Cu₄Co₂SiGeO₁₀ in Cm; DFT (PBEsol) (remark: doubtful); formation energy per atom -1.12 eV/atom
Pt3Pd2Zn4 in P-3m1; DFT (PBEsol); elastic modulus C33 302.1 GPa; elastic modulus C44 52.70 GPa; Poisson's ratio (Voigt–Reuss–Hill average) 0.373; polycrystalline longitudinal sound velocity 4.347 km s⁻¹; shear sound speed (polycrystalline) 1.956 km s⁻¹; Debye temperature from elastic constants 272.4 K